DFT results

Calculations on Ir2WTe6 (P-1, triclinic) with r²SCAN+rVV10 yield a density of 9.37 g/cm³, an energy above competing phases of 27 meV/atom and a cohesive energy of 4.53 eV/atom.